First-principles data

Crystal & Space group & Case & Method & Average nearest-neighbor distance [angstrom] & ⟨d$_{NN}$⟩ (In site, 3-fold coordination) [angstrom] \\
\hline
trigonal BaSrIn$_2$Sb$_2$ & P-3m1, trigonal & at the lattice parameters of BaSrAg$_2$Sb$_2$ & r²SCAN & 3.080 & 2.987 \\